Calculated properties

BCC Fe asymmetric tilt GB (Σ3, GB planes (552)/(112), tilt axis [1-10]) / r2SCAN meta-GGA (remark: r2SCAN probably overstates its magnetism) / nearest-neighbour Fe–Fe distance 2.27 Å